First-principles data

| crystal | symmetry | case | method | remark | result |
|---|---|---|---|---|---|
| PbNi6O8 | Fm-3m | - | r²SCAN+U | - | calculated least direct gap 2.37 eV |
| YAl3N4 | Cm | - | HSE06 | - | calculated least direct gap 4.28 eV; calculated band gap with spin-orbit coupling 3.70 eV |
| Ba2SnF8 | C2/m | - | HSE06 | - | calculated least direct gap 6.73 eV |
| Li2FeP4O12 | Pnma | - | HSE06 | - | calculated least direct gap 4.47 eV; density 2.84 g/cm³; energy above competing phases 6 meV/atom |
| Tl4SiO4 (thallium orthosilicate) | I4_1/a | - | HSE06 | - | calculated least direct gap 3.12 eV; calculated band gap with spin-orbit coupling 2.97 eV |
| K2CuNbSe4 | Fddd | - | HSEsol | - | calculated least direct gap 2.70 eV; calculated band gap with spin-orbit coupling 2.50 eV; density 4.00 g/cm³; energy above competing phases -6 meV/atom |
| CsPO3 (cesium metaphosphate) | Pbcm | - | r²SCAN0 | - | calculated least direct gap 7.85 eV; density 3.41 g/cm³; energy above competing phases 19 meV/atom |
| AcInSe2 | I41/amd | - | HSE06 | - | calculated least direct gap 1.23 eV |
| Ra2SiO4 | C2/m | - | HSE06 | - | calculated least direct gap 5.48 eV |
| Al3O5H | C2/c | - | HSE06 | - | calculated least direct gap 8.04 eV |
| Li2CoP4O12 | P-1 | - | HSE06 | - | calculated least direct gap 5.08 eV; density 2.52 g/cm³; energy above competing phases -4 meV/atom |
| SnGeTe2 | Pm | - | HSE06 | - | calculated least direct gap 0.25 eV |
| TiGeRuO6 | P2_1/c | - | r²SCAN+U | - | calculated least direct gap 2.08 eV |
| Tm2Ge2O7 | Fd-3m | - | HSE06 | 4f levels left out | calculated least direct gap 5.49 eV; calculated band gap with spin-orbit coupling 5.39 eV |
| LaYMo2N6 | C2/c | - | r2SCAN | - | calculated least direct gap 2.38 eV |
| VTcO4 | I4_1md | - | HSE06 | - | calculated least direct gap 1.48 eV |
| RbNaZn2Se3 | C2/m | spin polarisation off | r2SCAN | - | calculated least direct gap 1.92 eV |
| Si3S7 | P-3m1 | - | r²SCAN+rVV10 | - | calculated least direct gap 1.78 eV |
| Zn4BeTe5 | R3m | - | HSE06+D3 | - | calculated least direct gap 2.69 eV; density 5.73 g/cm³; energy above competing phases 24 meV/atom |
| Hf2MoO5 | P-1 | - | HSE06 | - | calculated least direct gap 2.60 eV |
| BeGaSiP3 | P1 | - | r²SCAN+rVV10 | - | calculated least direct gap 1.46 eV |
| Cu3MoO6 | P-1 | - | r2SCAN | - | calculated least direct gap 0.81 eV |
| Sr6ZrTi3Tc2O18 | C2/m | - | r²SCAN+U | - | calculated least direct gap 1.54 eV |
| LiTlS2 | P-3m1 | - | HSE06 | - | calculated least direct gap 1.99 eV |